r²SCAN run on amorphous In-Ga-O with In:Ga = 2:1, O atom (bonded to 1 In and 2 Ga; 3.90 Å from the defect) at interstitial H (charge +1; as a hydroxyl; nearest metals In at 2.6 Å, In at 2.8 Å, In at 2.8 Å, Ga at 3.3 Å and In at 3.6 Å) (remark: not checked against measurements; a learned potential made the glass; without the cell's charged background, about 0.2 eV higher per unit of positive charge; with the core hole its sign may differ) finished: O 1s BE shift (initial state only) vs. mean O BE of the defect-free film = 0.13 eV, initial-state ΔBE(O 1s) vs. the same atom without the defect = -0.04 eV
HSE06 run on β-Si₃N₄ (space group P6₃/m, hexagonal), C_Si–Ti_Si center, charge -3, spin 1/2, about C1 symmetry, nucleus: N with 2 Si at 1.67 Å and 1 Ti at 2.04 Å, 2.04 Å from the atom with the most spin finished: isotropic hyperfine parameter A_iso of ¹⁴N = -4.46 MHz, axial part b of the ¹⁴N hyperfine interaction (A∥ = a_iso + 2b) = -0.53 MHz, ¹⁴N nuclear quadrupole coupling constant = 1.21 MHz, EFG asymmetry parameter η = 0.65, ∫(ρ↑ − ρ↓) dV over the atom's Voronoi cell = 0.014 electrons, PAW-sphere s spin population of the atom = -0.002 electrons